Simulation summary

formula  functional  remark  result
trinickel phosphide (110)/zinc telluride (110) interface  r²SCAN+rVV10  this method failed a lab check: work of separation  work of separation W_sep 1.07 J/m2
CaCd2As2(0001)/lithium arsenide (0001) interface  r²SCAN+rVV10  -  work of separation W_sep 1.28 J/m2; shortest interatomic distance across the interface 2.52 Å; interfacial dipole shift 1.94 eV
P42/mnm IrO2(110) on Im-3m Ta(100)  r²SCAN+rVV10  -  work of separation W_sep 6.09 J/m2; shortest interatomic distance across the interface 2.07 Å; contact potential difference Φ(film) − Φ(substrate) 2.21 eV
P63/mmc Ru(10-11) on F-43m BAs(110)  r²SCAN+rVV10  this method failed a lab check: work of separation  work of separation W_sep 3.71 J/m2
lanthanum dihydride (111)/Mg4Nb2O9(0001) interface  r²SCAN+rVV10  this method failed a lab check: work of separation  work of separation W_sep 1.64 J/m2
C2/c Y2SiO5(20-1) on I41/a BaAu2O4(112)  r²SCAN+rVV10  -  work of separation W_sep 1.45 J/m2; shortest interatomic distance across the interface 1.99 Å; interfacial dipole shift -0.29 eV
silicon ditelluride (0001)/aluminum fluoride (10-11) interface  r²SCAN+rVV10  this method failed a lab check: work of separation  work of separation W_sep 0.16 J/m2
tantalum(110) on a scandium nitride (001) substrate  r²SCAN+rVV10  this method failed its lab check  work of separation W_sep 2.11 J/m2; adhesion energy Wad (capped at twice the metal's surface energy) 2.11 J/m2; wetting angle 105 °
InGaP2(100) [zincblende (110)]/AlInAs2(100) [zincblende (110)] interface  r²SCAN+rVV10  -  ideal work of separation 1.89 J/m2; shortest interatomic distance across the interface 2.38 Å; potential step due to the interface dipole 0.15 eV
iridium(001) on a zinc blende-structured boron nitride (110) substrate  r²SCAN+rVV10  this method failed its lab check  work of separation W_sep 2.55 J/m2; adhesion energy Wad (capped at twice the metal's surface energy) 2.55 J/m2; wetting angle 106 °
zinc silicon arsenide (110)/silver gallium sulfide (110) interface, coincidence cell 2  r²SCAN+rVV10  -  ideal work of separation 0.79 J/m2; shortest interatomic distance across the interface 2.12 Å; potential step due to the interface dipole -0.24 eV
barium(110) on a C-ended Ti3AlC(111) substrate  r²SCAN+rVV10  -  work of separation W_sep 2.02 J/m2; adhesion energy Wad (capped at twice the metal's surface energy) 0.80 J/m2; wetting angle 0 °; film–substrate separation 1.85 Å
SrHg(110)/Ta3B2(110) interface  r²SCAN+rVV10  -  work of separation W_sep 2.23 J/m2; shortest interatomic distance across the interface 2.47 Å; contact potential difference Φ(film) − Φ(substrate) -1.98 eV
gold(001) on a thorium dioxide (111) substrate  r²SCAN+rVV10  this method failed a lab check: a work of adhesion's change between two substrates  work of separation W_sep 0.85 J/m2; adhesion energy Wad (capped at twice the metal's surface energy) 0.85 J/m2; wetting angle 113 °
cadmium(0001) on a N-ended ε-TaN-structured tantalum nitride (11−21) substrate  r²SCAN+rVV10  -  work of separation W_sep 1.28 J/m2; adhesion energy Wad (capped at twice the metal's surface energy) 0.92 J/m2; wetting angle 0 °; film–substrate separation 2.06 Å
palladium(001) on a lanthanum aluminate (10−10) substrate  r²SCAN+rVV10  this method failed a lab check: a work of adhesion's change between two substrates  work of separation W_sep 1.28 J/m2; adhesion energy Wad (capped at twice the metal's surface energy) 1.28 J/m2; wetting angle 113 °